r2SCAN+rVV10 gives Zr2Te3 (space group R-3c, rhombohedral) a calculated E_gap of 0.00 eV.
HSE gives C8H14B2F8N2 (space group P21/c) a calculated E_gap of 4.59 eV.
HSE predicts that Tl4Si5O12 (space group C2/c, monoclinic) has a calculated E_gap of 4.14 eV.
HSE predicts that PbCdS2 (space group R-3m, rhombohedral) has a calculated E_gap of 1.53 eV.